Simulation summary

transition-state theory on rev-vdW-DF2//r²SCAN+rVV10 gives tetrakis(dimethylamido)hafnium adsorbed on clean W(110) (1.13 nm² cell, gas at 10 Pa) (remark: this method missed its lab check on desorption) a log10 of the equilibrium fractional coverage by the intact molecule at 250 °C, ignoring reactions of 0.0.
HSE06 on r²SCAN geometries gives an O atom (bonded to 2 In and 1 Ga; to 3 In and 1 Ga without the defect; 1.66 Å from the defect) at an O vacancy (charge +2; the missing O was bonded to 2 In and 1 Ga; nearest metals Ga at 1.8 Å, In at 2.5 Å, In at 2.6 Å, In at 2.9 Å and In at 3.4 Å) in amorphous indium gallium oxide with an atomic In:Ga ratio of 2:1 (remark: such values missed their lab check; a learned potential made the glass; includes a lasting rearrangement of the glass; the sign means little, as η is near 1) a ¹⁷O quadrupole coupling constant (C_Q) of -4.23 MHz.
rev-vdW-DF2 gives the reaction Ru(acac)* → Ru* + acac* on Ru(10-15) (acac: acetylacetonate) (remark: this method puts whole depositions too far uphill) a ΔE of reaction with adsorbates at infinite separation of -0.09 eV.
optB88-vdW//rev-vdW-DF2 gives EtCpH adsorbed on Si-terminated CoSi2(111) (EtCpH: 1-ethylcyclopentadiene) (remark: the same calculation in rev-vdW-DF2 missed its lab check on binding energies) a harmonic Gibbs free energy of adsorption at 10 Pa and 200 °C of 0.42 eV, a harmonic Gibbs free energy of adsorption at 10 Pa and 300 °C of 0.73 eV and a harmonic Gibbs free energy of adsorption at 10 Pa and 400 °C of 1.04 eV.
harmonic transition-state theory on optB88-vdW//rev-vdW-DF2 predicts that the reaction Sc(C2H5)Cp2* → Sc(C2H4)Cp2* + H* on Al/Sc-terminated Al3Sc(111) (remark: the same calculation in rev-vdW-DF2 missed its lab check on barriers) has a decadic logarithm of the forward rate coefficient in s⁻¹ at 200 °C of 5.5, a decadic logarithm of the forward rate coefficient in s⁻¹ at 300 °C of 7.0, a decadic logarithm of the forward rate coefficient in s⁻¹ at 400 °C of 8.1 and a log10 of the reverse rate constant in s⁻¹ at 300 °C, per site at unit coverages of 4.7.
rev-vdW-DF2 predicts that the reaction Me-amd* → CH3NC(CH3)NCH2* + H* on Al/Ir-terminated IrAl(110) (Me-amd: N,N'-dimethylacetamidinate) (remark: this method missed its lab check) has an activation energy from the adsorbed reactant of 0.67 eV.
LDA gives Mg/Hf co-substituted wurtzite Al0.67Sc0.33N with cation-site fractions of 2.08% Mg and 2.08% Hf (stress-free, one quasi-random Al30Sc16HfMgN48 cell) (remark: the same calculation in r2SCAN+rVV10 missed its lab check) a kt^2 of 28.8 %.
rev-vdW-DF2 predicts that the reaction MoH(EtCp)2* → Mo(EtCp)2* + H* on Mo(110) has a breaking Mo-H bond distance at the TS of 2.50 Å, a transition-state imaginary-mode wavenumber with immobile slab atoms, sign dropped of 284 1/cm, a net QTAIM charge on the adsorbate in the transition state of -1.51 e and a zero-point energy correction to the forward activation energy of -0.06 eV.
r2SCAN predicts that carborundum (space group P63mc) (4H polytype, in shear on (11-22) along [11-2-3], other stresses relaxed) has an E_strain at shear strain γ = 21% of 296.3 meV/atom, an E_strain at shear strain γ = 24.5% of 404.4 meV/atom, an E_strain at shear strain γ = 28% of 526.9 meV/atom, an E_strain at shear strain γ = 29.8% of 596.6 meV/atom, an E_strain at shear strain γ = 31.5% of 667.1 meV/atom and an E_strain at shear strain γ = 33.2% of 744.7 meV/atom.
a collision-limit estimate on ωB97M(2)//PBE0-D3(BJ) gives the gas-phase reaction InH2(NEtMe) → InH2 + NEtMe (remark: not checked against measurements) a log₁₀ of the upper-bound high-pressure-limit rate coefficient in s⁻¹ at 200 °C of -11.2, a log₁₀ of the upper-bound high-pressure-limit rate coefficient in s⁻¹ at 300 °C of -6.0 and a log₁₀ of the upper-bound high-pressure-limit rate coefficient in s⁻¹ at 400 °C of -2.4.
HSE06 predicts that one N atom replacing one O atom in amorphous In-Ga-Zn oxide (In:Ga:Zn atomic ratio 3:2:1) (Fermi level at the conduction band minimum, against ½N2 and ½O2) (remark: a learned potential made the glass; not checked against measurements, and a related check on crystals missed; a single hole may be bound too weakly) has a standard deviation of the formation energy over sites, charge state 0 of 0.22 eV.
r²SCAN + SOC gives CrGa4 (space group Im-3m) (r2SCAN structure) an average carrier speed at the Fermi level of 4.76 ×10⁵ m/s.
LAK on r²SCAN geometries predicts that a Ga atom (bonded to 4 O at 1.81 to 1.95 Å) in amorphous In-Ga-Zn-O (In:Ga:Zn = 2:2:1) (defect-free, quenched sample 3) (remark: such values missed their lab check; a learned potential made the glass) has a ⁷¹Ga quadrupole coupling C_Q (eQV_zz/h) of 18.0 MHz.
transition-state theory on HSE06-D3(BJ)//r²SCAN+rVV10 gives MoCl5 adsorbed on a full inhibitor layer of (3-aminopropyl)triethoxysilane (bound by APTES + H* → SiC7H18NO2* + C2H6O; 1.4 per nm²) on OH-terminated amorphous SiO2 (4.1 OH nm⁻²) (1.45 nm² cell, gas at 10 Pa) (remark: not checked against measurements; one patch of a glass that a learned potential made; the slab has a lower form; with estimated vibrations) a log10 of the equilibrium fractional coverage by the intact molecule at 400 °C, ignoring reactions of -7.5.
scalar-relativistic CCSD(T) gives an isolated pair of neutral Ni and Br atoms (lowest electronic state found, relative to the separate atoms) (remark: not checked against measurements) an interaction energy ΔE_int at 0.4 Å of 2996.8 eV, an interaction energy ΔE_int at 0.45 Å of 2133.8 eV, an interaction energy ΔE_int at 0.5 Å of 1564.0 eV, an interaction energy ΔE_int at 0.6 Å of 867.9 eV, an interaction energy ΔE_int at 0.7 Å of 505.1 eV and an interaction energy ΔE_int at 0.8 Å of 291.1 eV.
r²SCAN+rVV10 predicts that isolated Sb atom on defective free-standing ML 1H-MoS2 (one V_S, upper S sublayer) (where it lands from above, in a periodic sheet of 80 atoms) has an E_HOMO − E_vac (atom side) of -5.95 eV and a lowest unoccupied eigenvalue aligned to the electrostatic vacuum potential on the atom's side of -5.64 eV.